Within r2SCAN+rVV10, a Sb$_\text{Te}$ center (site 3 of 4) in Mg$_3$Se$_4$Te$_4$Zn$_5$ (No. 6) (on 1 of 8 sublattice sites) (remark: doubtful: it includes the strain energy of another functional's geometry) is found to have a substitution energy of 1.90 eV.
Within rev-vdW-DF2, the (10-10) surface of Sr2Zn6Ga3 (P-62m) (20.0 Å film) (remark: doubtful: it includes the strain energy of another functional's geometry) is found to have a surface energy of 0.81 J/m2.